{"compound": "monoclinic B3ON2F", "space_group": "#9", "method": "r2SCAN+rVV10", "theoretical density [g/cm³]": 2.30, "energy above the convex hull of competing phases [meV/atom]": 31, "cohesive energy (E_coh) [eV per atom]": 6.58}
{"compound": "Gd2Th2UO10", "space_group": "R-3m", "method": "HSE", "calculated band gap [eV]": 2.99}